* Co2PdCuO (space group P4/mmm, no. 123): DFT-PBEsol (remark: doubtful: the cell and its end members may not have kept one structure) mixing energy relative to Pd3CuO and Co3CuO in the Pm-3m structure 20.62 meV per atom